crystal; system; functional; shortest Ge–C distance [angstrom]
gaseous Ge(MeCp)2⁺; doublet, rearranged, cation of: bis(methylcyclopentadienyl)germanium; ωB97X-D3(BJ); 2.207